Calculated properties

crystal & system & theory & result \\
\hline
HiPr-amd adsorbed on Si-terminated CoSi2(111) & HiPr-amd: N,N'-diisopropylacetamidine & rev-vdW-DF2 & d_min(N–Si), adsorbate N to surface Si 1.92 Å; longest C–C bond in the adsorbed species 1.53 Å; largest C-N bond length inside the adsorbate 1.50 Å \\
NO(ads) on the mixed Ni–Si termination of NiSi(010) (unit cell edges b < a < c) & - & rev-vdW-DF2 & d_min(N–Si), adsorbate N to surface Si 1.76 Å; d_min(N–Ni), adsorbate N to surface Ni 1.88 Å; d_min(O–Si), adsorbate O to surface Si 1.70 Å; N-O bond length of the adsorbed species 1.45 Å \\